Calculated properties

Se on P's site at the P core of the 90° Shockley partial in InP in F-43m (Burgers vector 1/6⟨112⟩, line along ⟨110⟩, glide plane (111), core structure: glide set, with the double-period reconstruction, one defect per 16.7 Å of line) was studied in r2SCAN, where its nearest-neighbor distance of Se at the dislocation core, charge state +1 equals 2.73 angstrom, its Löwdin charge on Se at the dislocation core in charge state +1 equals -0.21 e, its lowest-energy site to core center distance (q = +1) equals 5.0 angstrom and its excess Voronoi cell volume in the defect-free core at its preferred segregation site (charge state +1) equals 2.6 %.